{"compound": "gaseous CH3CH(CH3)NCCH2", "system": "10 Pa in a N2 background of 100 Pa", "method": "unimolecular rate theory on CCSD(T)//PBE0-D3(BJ)", "remark": "the same calculation in ωB97M-V missed its lab check on main-group rates; faster routes may be missing", "log₁₀ k_uni,tot (s⁻¹), upper bound for one-step decomposition at T = 100 °C": -11.2, "log₁₀ k_uni,tot (s⁻¹), upper bound for one-step decomposition at T = 200 °C": -4.7, "log₁₀ k_uni,tot (s⁻¹), upper bound for one-step decomposition at T = 300 °C": -0.7, "log₁₀ k_uni,tot (s⁻¹), upper bound for one-step decomposition at T = 400 °C": 1.7, "minimum possible temperature for the overall single-step unimolecular decomposition rate to reach 0.01 s⁻¹ [°C]": 265}